First-principles data

Q: What does rVV10 give for r-BN (R3m) (at 1.5 GPa)?
A: The average electron effective mass is 0.50 m₀.

Task: estimate the rVV10 result for C6H8N8O8 (C2/m) (at 1.5 GPa).
Answer: average electron effective mass 1.37 m₀

Task: estimate the DFT-r2SCAN result for CaZrO3 (Cmcm).
Answer: average electron effective mass 0.66 m₀

Task: estimate the DFT-r2SCAN result for Ba4N2HCl (R-3m).
Answer: average electron effective mass 0.74 m₀

Task: estimate the HSEsol result for CaAs4 (P21/c).
Answer: average electron effective mass 0.47 m₀

Task: estimate the DFT-HSE06 result for cubic KTaO3.
Answer: average electron effective mass 0.40 m₀
When it is measured, the electron mass is 0.69 m_e (perovskite).

Task: estimate the DFT-PBEsol result for KLaTi2O6 (Fm-3m).
Answer: average electron effective mass 0.54 m₀

Task: estimate the DFT-HSE06 result for TlNO2 (P3121).
Answer: average electron effective mass 1.11 m₀

Q: What does MS1 give for CaBr2 (R-3m) (on the lattice of SrBr2)?
A: The average electron effective mass is 0.41 m₀.

Task: estimate the DFT-r2SCAN result for Ca2CdZnSe4 (I-42m).
Answer: average electron effective mass 0.21 m₀

Q: What does DFT-r2SCAN give for Na2NiCrF7 (Imma)?
A: The average electron effective mass is 2.45 m₀.

Q: What does r2SCAN-L give for ordered In0.2Al0.8P0.8Sb0.2 (R3m) (+3% biaxial strain in the (0001) plane, other dimensions held) (remark: doubtful)?
A: The average electron effective mass is 0.19 m₀.

Task: estimate the DFT-r2SCAN result for Ag4Ge2S4TeSe (Cm) (+2% biaxial strain in the (001) plane, other dimensions held).
Answer: average electron effective mass 0.13 m₀

Task: estimate the DFT-HSE06 result for KScSiSe2S2 (P21) (on the lattice of KYSiSe2S2) (remark: doubtful).
Answer: average electron effective mass 2.61 m₀

Task: estimate the OFR2 result for Na2ReF6 (P-3m1).
Answer: average electron effective mass 3.14 m₀

Task: estimate the HSE06+D3 result for In2Ga2SSe3 (Pm) (-3.6% biaxial strain in the (001) plane, other dimensions held).
Answer: average electron effective mass 0.27 m₀

Task: estimate the DFT-PBEsol result for Sr3Ga2As4 (C2/c) (-1.6% biaxial strain in the (100) plane).
Answer: average electron effective mass 0.29 m₀

Q: What does r2SCAN+rVV10 give for Sn2SiSSe5 (P3m1)?
A: The average electron effective mass is 0.50 m₀.

Q: What does vdW-DF2 give for RbMnSb (P4/nmm)?
A: The average electron effective mass is 1.71 m₀.

Task: estimate the rev-vdW-DF2+U result for Na2ZnSiTe4 (I-4) (at 2 GPa).
Answer: average electron effective mass 1.07 m₀

Q: What does DFT-r2SCAN give for C6H8As2 (P21/c) (at 4 GPa)?
A: The average electron effective mass is 0.40 m₀.

Q: What does DFT-HSE06 give for Rb2Se5 (C2/m) (on the lattice of K2Se5)?
A: The average electron effective mass is 0.57 m₀.

Q: What does MS0 give for MgLu2HfO6 (R3)?
A: The average electron effective mass is 0.47 m₀.

Q: What does TASK give for Ba2TlNbO6 (R-3) (+1.6% uniaxial strain along [0001])?
A: The average electron effective mass is 0.32 m₀.